Calculations on O vacancy in monoclinic ZrO2(010) stack with TiN(001) electrodes and 5.5 extra O per nm² (interface 2, m-ZrO2 side, 7.1 Å from the electrode's surface plane, site bonded to 4 Zr, 9.2×10¹³ /cm²) with HSE (remark: one site in one model; not checked against measurements) yield a formation energy with E_F at the electrode Fermi level, relative to O2 molecules of 6.20 eV, an E(O in the electrode on an inner N site, that N displaced towards or into the interface) − E(O at this site) of 5.27 eV, a reaction energy for O scavenging from this site by an existing N vacancy in the electrode (negative = exothermic) of 1.74 eV and an interface segregation energy of O from this site, nearer interface (negative if favourable) of 4.59 eV. Calculations on interstitial C in a TiN(001)/a-HfO2/TiN(001) stack with an excess of 5.2 O per nm² (outer atomic plane of the electrode at interface 1, 8.6·10¹³ per square centimeter) with LAK (remark: one site in one model; includes another atom's leaving its site; includes a wider rearrangement of the stack; not checked against measurements) yield a formation energy at the electrode's Fermi level (against graphite) of 2.27 eV. Calculations on C on O's site in a stack of amorphous Al2O3 between Mo(110) electrodes (electrode plane in contact with the oxide, interface 1, first shell of 1 Al + 3 Mo, defect coverage 8.9×10¹³ cm⁻²) with HSE (remark: one site in one model; the defect moves or rebonds away from this site; not checked against measurements) yield a formation energy at the electrode Fermi level, referenced to graphite and molecular O2 of 4.43 eV. Calculations on Al on Ti's site in a stack of monoclinic HfO2(001) between Ti3AlC(001) electrodes (in the electrode's outer plane at interface 1, at a site bonded to 4 Al + 1 C + 1 O, 7.5×10¹³ per cm²) with GGA-PBEsol (remark: one site in one model; not checked against measurements) yield an E^f with the electron chemical potential at the electrode Fermi level, referred to elemental fcc Al and hcp Ti of 1.11 eV. With r²SCAN, we obtain for an O vacancy in a stack of monoclinic HfO2(010) between Mo(110) electrodes with 5.6 more O per nm² (6.8 Å from the electrode's outer plane at interface 1, in the monoclinic HfO2, at a site bonded to 4 Hf, 9.4×10¹³ per cm²) (remark: one site in one model; not checked against measurements) a formation energy with E_F at the electrode Fermi level, relative to O2 molecules of 6.76 eV, an energy cost of moving oxygen from this site to an interstitial site deep in the electrode (negative when favourable) of 5.91 eV and an interface segregation energy of O from this site, nearer interface (negative if favourable) of 2.86 eV. Calculations on Al on Ru's site in a stack of amorphous Al2O3 between Ru(0001) electrodes (in the electrode's outer plane at interface 1, at a site bonded to 1 O + 9 Ru, 10.5×10¹³ per cm²) with GGA-PBEsol (remark: one site in one model; not checked against measurements) yield an E^f with the electron chemical potential at the electrode Fermi level, referred to elemental fcc Al and hcp Ru of -1.80 eV. With HSE, we obtain for an O vacancy in a stack of amorphous HfO2 between W(110) electrodes with 6.2 more O per nm² (8.0 Å from the electrode's outer plane at interface 2, in the amorphous HfO2, at a site bonded to 3 Hf, 8.8×10¹³ per cm²) (remark: one site in one model; not checked against measurements) a formation energy with E_F at the electrode Fermi level, relative to O2 molecules of 6.89 eV, an energy cost of moving oxygen from this site to an interstitial site deep in the electrode (negative when favourable) of 7.47 eV and an interface segregation energy of O from this site, nearer interface (negative if favourable) of 2.89 eV. With HSE, we obtain for an O vacancy in a stack of amorphous Al2O3 between TiN(001) electrodes with 5.2 more O per nm² (7.7 Å from the electrode's outer plane at interface 2, in the amorphous Al2O3, at a site bonded to 4 Al, 8.6×10¹³ per cm²) (remark: one site in one model; only metastable here; includes a wider rearrangement of the stack; a lone defect's would differ; not checked against measurements) a formation energy with E_F at the electrode Fermi level, relative to O2 molecules of 4.23 eV, an energy cost of moving oxygen from this site to an interstitial site deep in the electrode (negative when favourable) of 5.97 eV and a reaction energy for O scavenging from this site by an existing N vacancy in the electrode (negative = exothermic) of -0.23 eV. Calculations on oxygen vacancy in TaN(001)/a-SiO2/TaN(001) stack with oxygen content raised by 4.0 atoms per nm² (8.0 angstrom from the electrode's outer atomic plane at interface no. 2, inside non-crystalline SiO2, bonding partners 2 Si, 8.0×10¹³ per square centimetre) with HSE (remark: one site in one model; not checked against measurements) yield a formation energy with E_F at the electrode Fermi level, relative to O2 molecules of 5.23 eV and an interface segregation energy of O from this site, nearer interface (negative if favourable) of 1.92 eV. With LAK, we obtain for substitutional C on the O site in the Pt(111)/m-HfO2(010)/Pt(111) metal–insulator–metal stack (1.3 Å from the outermost atomic plane of the electrode at interface 1, coordinated by 2 Hf and 1 Pt, 9.4×10¹³ cm⁻²) (remark: one site in one model; the defect moves or rebonds away from this site; run without spin; not checked against measurements) a formation energy at the electrode Fermi level, referenced to graphite and molecular O2 of 3.58 eV. Calculations on interstitial F in a stack of orthorhombic Hf0.5Zr0.5O2 between TiN(111) electrodes with 5.6 more O per nm² (distance to the outermost electrode plane 2.4 Å, interface 1, sheet density 6.3×10¹³ cm⁻²) with LAK (remark: one site in one model; not checked against measurements) yield a formation energy with E_F at the electrode Fermi level, relative to F2 molecules of -3.66 eV. Calculations on C on O's site in a stack of amorphous HfO2 between TaN(001) electrodes with 4.8 more O per nm² (2.0 Å from the outermost atomic plane of the electrode at interface 1, coordinated by 2 Hf and 1 Ta, 8.0×10¹³ cm⁻²) with HSE (remark: one site in one model; not checked against measurements) yield a formation energy at the electrode Fermi level, referenced to graphite and molecular O2 of 5.60 eV. With HSE, we obtain for H on O's site in a stack of amorphous SiO2 between TiN(001) electrodes with 1.7 more O per nm² (2.0 Å from the electrode's outer plane at interface 1, at a site bonded to 2 Si + 1 Ti, 8.6×10¹³ per cm²) (remark: one site in one model; not checked against measurements) an E_f at the electrode's E_F (H2 and O2 molecule references) of 5.07 eV. With r²SCAN, we obtain for N on O's site in a stack of amorphous SiO2 between Ru(0001) electrodes with 1.1 more O per nm² (6.9 Å from the electrode's outer plane at interface 1, in the amorphous SiO2, at a site bonded to 2 Si, 10.5×10¹³ per cm²) (remark: one site in one model; not checked against measurements) an E_f at the electrode's E_F (N2 and O2 molecule references) of 4.98 eV. With LAK, we obtain for interstitial O in a metal/insulator/metal stack of amorphous SiO2 between W(110) electrodes, with 1.8 more O per nm² (distance to the outermost electrode plane 2.0 Å, interface 2, sheet density 8.8×10¹³ cm⁻²) (remark: one site in one model; not checked against measurements) a formation energy with E_F at the electrode Fermi level, relative to O2 molecules of -4.06 eV. Calculations on La on Hf's site in a stack of amorphous HfO2 between Ru(0001) electrodes (9.4 Å from the electrode's outer plane at interface 2, in the amorphous HfO2, at a site bonded to 7 O, 10.5×10¹³ per cm²) with r²SCAN (remark: one site in one model; includes a wider rearrangement of the stack; not checked against measurements) yield a ΔE_form (Fermi level of the electrode, dhcp La and hcp Hf reference phases) of -0.85 eV.